According to r2SCAN, BaSrHfZrO6 (space group P4/nmm) (remark: doubtful: it includes the strain energy of another functional's geometry) has a mixing energy relative to BaSrHf2O6 and BaSrZr2O6 in the P4/mmm structure of -0.238 meV/atom.